Computed values

RPBE//rev-vdW-DF2 predicts that CH3NH(a) → CH3N(a) + H(a) on the (110) face of CsCl-prototype RuSi terminated by both Ru and Si (remark: not checked against measurements) has a reaction energy (each species adsorbed separately) of 0.06 eV.